formula; symmetry; system; functional; remark; result
bare Si(100), with buckled dimers (p(2×2)); -; "band of the rock of CH3 bonded to Si (mixed with the antisymmetric Si-C stretch of CH3 bonded to Si; the 2nd highest in wavenumber of 3 such; 2 modes per cell) at the reacting site after the step SiMe3(NMe2) → SiMe3* + NMe2*, 1.2 nm² cell"; rev-vdW-DF2; the product may have lower forms; ω_harm (intensity-weighted mean) 725 cm-1
adsorbed C2 on Al/Sc-terminated Al3Sc(111); -; -; rev-vdW-DF2; the surface itself rearranges; "nearest-neighbour C_ads–Al_surf distance 2.02 angstrom; nearest-neighbour C_ads–Sc_surf distance 2.23 angstrom; length of the C–C bond in the adsorbed state 1.37 angstrom"
gaseous HfCl2(OtBu)⁻; -; singlet, anion of: (tert-butoxo)dichlorohafnium; ωB97X-D3(BJ); -; "center-to-ligand Hf-Cl separation 2.406 angstrom; interatomic distance d(Hf-O) 1.919 angstrom; Cl–Hf–Cl valence angle 129 deg; Cl–Hf–O angle 115 deg"
aqueous cleavage of the Si-Ge bond of Si(OSiH3)3-GeH3 (a cluster model of SiGe under its native oxide) by water; -; associative pathway in pure water, 3 extra explicit H2O; ωB97M-V/C-PCM//B3LYP-D4; "this method missed its lab check; the change with temperature is unreliable; ωB97M-V's barriers for Ge and SiGe are far above those from measured etch rates"; "log₁₀(k_TST/s⁻¹) per bond (pure H₂O, 80 °C) -3.3; log₁₀(k_TST/s⁻¹) per bond (pure H₂O, 160 °C) -1.9"
non-crystalline In–Ga–Zn oxide with [In]:[Ga]:[Zn] = 1:2:1; -; "Ga atom (neighbours O at 1.84, 1.84 and 1.86 Å; H at 1.66 Å; nearest metal In at 3.01 Å; 1.66 Å from the defect) at an O vacancy holding one H (charge +1; as H on metal; the missing O was bonded to 1 In, 1 Ga and 1 Zn; nearest metals Ga at 1.8 Å, In at 2.1 Å, Zn at 2.5 Å, Ga at 2.8 Å and Zn at 3.4 Å)"; LAK on r²SCAN geometries; "such values missed their lab check; a learned potential made the glass"; "⁷¹Ga quadrupole coupling C_Q (eQV_zz/h) 13.2 MHz; EFG asymmetry parameter η 0.59"
wurtzite AlN; P6_3mc; germanium substituting for aluminum (Ge_Al), charge 0, spin 1/2, about Cs symmetry, nucleus: N with 3 Al at 1.86 to 1.90 Å and 1 Ge at 1.99 Å, 1.99 Å from the atom with the most spin, mean of 2 alike; DD-PBE0 on HSE06 geometries; this charge is never the stable one; "¹⁴N isotropic hyperfine coupling constant 80.4 MHz; axial part b of the ¹⁴N hyperfine interaction (A∥ = a_iso + 2b) 6.74 MHz; ¹⁴N nuclear quadrupole coupling constant 1.42 MHz; site spin magnetisation (Voronoi-cell integration) 0.153 electrons"
a-Si3N4 with 4.3 NH2/nm² and 4.3 NH/nm²; -; octylphosphonic acid adsorbed, 2.33 nm² periodic slab model; optB88-vdW//r²SCAN+rVV10; "not checked against measurements; one patch of a glass that a learned potential made; the slab has a lower form"; ΔE_ads for the molecularly adsorbed state (negative = stable) -2.02 eV
reaction Fe(CO)2(g) + e⁻ → Fe(CO)(g) + CO⁺(g) + 2e⁻; -; -; r²SCAN-D4//ωB97X-D3(BJ); "not checked against measurements; a ground state's spin is unsure"; Eth (thermochemical, 0 K) 15.37 eV
F at the Σ5 (001) twist grain boundary in fcc Ir; -; one solute atom per 0.74 nm²; r2SCAN meta-GGA; not checked against measurements; solute energy at the fracture surface, left in place after cleavage, relative to substitutional solution in bulk Ir (negative = segregates) -4.12 eV
gaseous SnOBr⁺; -; singlet, rearranged, cation of: bromooxotin; ωB97X-D3(BJ); -; zero-point energy 0.087 eV
isolated neutral He–I diatomic system; -; state: lowest found, energy reference: free atoms; scalar-relativistic ωB97M-V; not checked against measurements; "two-body interaction energy at 0.1 Å separation 7090.5 eV; two-body interaction energy at 0.125 Å separation 4905.8 eV; two-body interaction energy at 0.15 Å separation 3590.0 eV; two-body interaction energy at 0.2 Å separation 2148.9 eV; two-body interaction energy at 0.25 Å separation 1384.0 eV; two-body interaction energy at 0.3 Å separation 925.7 eV"
MoO2Cl2 over Mo(110) half covered by a (2×1) O adlayer in threefold hollows; -; 0.89 intact molecules per nm²; r²SCAN+rVV10; partly dissociated, with a bond stretched by over 18%; "q_ads (Bader, net) -0.88 e; adsorption-induced work function change 0.48 eV"
Ru_6 supported on bare W2N(001) with the tetragonal β-Mo2N structure; -; -; DFT (PBEsol); "the surface is metastable, as it has a lower form; the same calculation in r2SCAN+rVV10 missed its lab check; reactions weren't searched for, so a lower one may exist"; ΔE (surface-bond-breaking vs lowest-energy intact configuration) -2.18 eV
a-HfO2 with a surface OH coverage of 6.7 per nm²; -; "bis(ethylcyclopentadienyl)ruthenium adsorbed on a full inhibitor layer of acetylacetone (enol) (bound by Hacac + OH* → C5H7O2* + H2O; 3.3 per nm²), 1.19 nm² periodic slab model"; transition-state theory on rev-vdW-DF2//r²SCAN+rVV10; "not checked against measurements; crowded by its periodic images; one patch of a glass that a learned potential made; with estimated vibrations"; "activation energy for molecular desorption from the Arrhenius equation at 250 °C 0.62 eV; log10 of the first-order rate constant for molecular desorption in s⁻¹ at 150 °C 10.8; log10 of the first-order rate constant for molecular desorption in s⁻¹ at 250 °C 12.3"
gas-phase dissociative electron attachment e⁻ + NbCl4(SMe) → NbCl4⁻ + SMe; -; -; B2GP-PLYP-D3(BJ)//ωB97X-D3(BJ); not checked against measurements; Eth (thermochemical, 0 K) -0.20 eV
Cu; Fm-3m; (111) cleavage with Cd replacing Cu atoms at the fracture plane, cadmium sheet concentration 4.52/nm², equivalent to 1 in every 4 primitive planar cells, neutral supercell, split at an interlayer distance of 2.06 Å; r2SCAN meta-GGA; this method missed its lab check; "change in relaxed work of separation per Cd atom (bulk-to-surface segregation energy, negative if embrittling) -1.09 eV; relaxed (W_sep − W_sep,pure)/W_sep,pure -25.2 %"
electron-induced heterolytic cleavage TaF(NH2) → Ta(NH2)⁺ + F⁻ in the gas phase; -; -; PBE0-D3(BJ)//ωB97X-D3(BJ); "not checked against measurements; a ground state's spin is unsure"; Eth (thermochemical, 0 K) 9.98 eV
the gas-phase dissociation GeH2(OMe2) → GeH2 + Me2O; -; -; PBE0-D3(BJ)//ωB97X-D3(BJ); not checked against measurements; bond dissociation energy at 0 K 0.69 eV
Ga dangling bond (backed by three N) with added Cl near the interface of Al2SiO5 on GaN(0001); -; Al2SiO5/GaN interface 1, gallium-polar (0001) orientation of the GaN, 0.8 Å into the GaN; HISS; "one site in one model; the site was built around H, so may be tight; a lower structure may be missing; the passivant also bonds to other atoms; not checked against measurements"; "Eb(Cl) at constant q = 0 (vs. free Cl atom, Eb > 0 means bound) 2.54 eV; Cl binding energy relative to the gas-phase atom (positive when bound, EF midway between the VBM and CBM of GaN) 1.16 eV; Cl binding energy relative to the gas-phase atom (positive when bound, electron chemical potential at the GaN CBM) 2.54 eV"
Rh; Fm-3m; Mo migration by the vacancy mechanism, on Rh's site, paired with a vacancy of Rh; r2SCAN meta-GGA; "not checked against measurements; a lower, disordered structure isn't counted"; "Em (3D) 2.04 eV; highest transition-state energy among the impurity hops, referenced to the ground-state impurity–vacancy complex 2.04 eV; solute–vacancy binding energy (positive = attractive) -0.06 eV"
the aqueous cleavage of the Si-O bond of Si(OH)3-OSiF3 (a cluster model of SiO2) by water (helped by H3PO4); -; 3 further explicit waters, etchant at 1 mol/L, associative path; PBE0-D3(BJ)/SMD//B3LYP-D4; "this method missed its lab check; the change with temperature is unreliable"; "per-bond log10 TST rate (rate in s⁻¹) for 1 M etchant at T = 80 °C -0.4; per-bond log10 TST rate (rate in s⁻¹) for 1 M etchant at T = 160 °C -0.1"
amorphous In-Ga-Zn oxide (In:Ga:Zn = 1:1:2); -; "Ga atom (neighbours O at 1.85, 1.85, 1.88 and 1.89 Å; nearest metal Ga at 2.74 Å; 5.07 Å from the defect) at an O vacancy (charge +1; the missing O was bonded to 1 In, 1 Ga and 2 Zn; nearest metals In at 1.8 Å, Zn at 2.4 Å, Zn at 2.4 Å, Ga at 2.7 Å and Zn at 3.4 Å)"; r2SCAN meta-GGA; "a learned potential made the glass; this form is never the stable one in HSE06"; "s-orbital spin population in the atom's PAW sphere 0.003 electrons; p-projected spin density integrated over the atomic PAW sphere 0.004 electrons; d spin density integrated over the atom's PAW sphere 0.001 electrons"
gas-phase dissociation GaMe(OMe)2 → Ga(OMe)2 + CH3; -; -; ωB97M-V//ωB97X-D3(BJ); not checked against measurements; bond dissociation energy at 0 K 3.26 eV
gas-phase dissociative ionization e⁻ + Ru(EtCp)Et(CO)2 → Ru(EtCp)Et(CO)⁺ + CO + 2 e⁻; -; -; r²SCAN-D4//ωB97X-D3(BJ); not checked against measurements; Eth (thermochemical, 0 K) 8.65 eV
rhombohedral perovskite LaAlO3; -; nitrogen substituting for oxygen (N_O), minimum-energy configuration at every charge state; HSE06 hybrid DFT; "rough, as the host's stress is far from linear; not checked against measurements"; "relaxation volume at charge -1, Fermi level at the top of the valence band 2.9 Å^3; trace of the relaxation volume tensor for q = -1, EF at the CBM 4.4 Å^3; linear strain dependence of the formation energy under in-plane biaxial tension on (001), defect charge -1, Fermi level pinned at the valence band edge -46 meV/%; lowest slope of formation energy vs. tensile strain among defect orientations, uniaxial stress along [100], charge -1, Fermi level at the valence band maximum -32 meV/%; maximum strain derivative of the defect formation energy over orientations, uniaxial tension along [100], charge state -1, Fermi level at the VBM 34 meV/%"
Ru; P6_3/mmc; Br_i migration, 1 bar Br2 atmosphere, fastest transport direction, lying in the (001) plane, ideal dilute solution assumed, compound formation excluded; PBEsol + harmonic transition-state theory on rescaled r²SCAN geometries and vibrations; "not checked against measurements; the small cell strains the interstitial, raising its energy; the small cell strains the saddle, raising its energy"; "log10 permeability in atoms/(m·s) at 100 °C -118.1; log10 permeability in atoms/(m·s) at 400 °C -57.8; log10 permeability in atoms/(m·s) at 800 °C -29.8"
isolated neutral S–Ru diatomic system; -; collision: head-on, energy: CM frame, electronic state: lowest found; scalar-relativistic Hartree-Fock; not checked against measurements; "minimum internuclear distance at a collision energy of 1000 eV 0.545 angstrom; minimum internuclear distance at a collision energy of 3000 eV 0.3725 angstrom"
gaseous TiF2(NH2); -; name: amidodifluorotitanium; B2GP-PLYP-D3(BJ)//ωB97X-D3(BJ); not checked against measurements; "vertical ionization potential 8.23 eV; adiabatic IP 8.05 eV; vertical electron affinity 0.36 eV"
gas-phase abstraction reaction of GeCl4 with SiH3 to give GeCl3 and SiH3Cl; -; -; transition-state theory with Eckart tunneling on ωB97M-V//ωB97X-D3(BJ); -; "log10 of the high-pressure-limit rate constant (cm³ molecule⁻¹ s⁻¹) at 100 °C -15.9; log10 of the high-pressure-limit rate constant (cm³ molecule⁻¹ s⁻¹) at 200 °C -15.1; log10 of the high-pressure-limit rate constant (cm³ molecule⁻¹ s⁻¹) at 300 °C -14.6; log10 of the high-pressure-limit rate constant (cm³ molecule⁻¹ s⁻¹) at 400 °C -14.2"
the gas-phase reaction MoCp(allyl)(CO)2 + NH3 → Mo(allyl)(NH2)(CO)2 + CpH; -; -; ωB97M-V//PBE0-D3(BJ); not checked against measurements; "ΔH_rxn at 298 K 206.7 kJ/mol; Gibbs free energy change of the reaction at 298 K and 1 bar 194 kJ/mol; Gibbs free energy change of the reaction at 500 K and 1 bar 185 kJ/mol; Gibbs free energy change of the reaction at 700 K and 1 bar 175 kJ/mol"
YAG (Y3Al5O12); Ia-3d; interstitial Zn; HSE06 hybrid DFT; "a lower state may be missing; the host's gap may be too narrow; this method missed its lab check"; "(+2/0) CTL above the VBM 5.41 eV; (+2/0) CTL below the CBM 0.88 eV"
cubic BP; -; chromium substituting for boron (Cr_B), defect conc. 1E20/cm3, q = +1, 2 unpaired e⁻, excl. free-carrier scattering; r²SCAN + T-matrix and Boltzmann transport; "this method missed its lab check on dopants that give free carriers; leaves out scattering by the defect's spin or reorientation"; "mean inverse phonon lifetime at 1.5 THz from defect-induced force-constant changes alone 0.14 ns⁻¹; mean inverse phonon lifetime at 2 THz from defect-induced force-constant changes alone 0.45 ns⁻¹; mean inverse phonon lifetime at 3 THz from defect-induced force-constant changes alone 2.7 ns⁻¹; mean inverse phonon lifetime at 4 THz from defect-induced force-constant changes alone 12 ns⁻¹; mean inverse phonon lifetime at 6 THz from defect-induced force-constant changes alone 250 ns⁻¹; mean inverse phonon lifetime at 8 THz from defect-induced force-constant changes alone 160 ns⁻¹"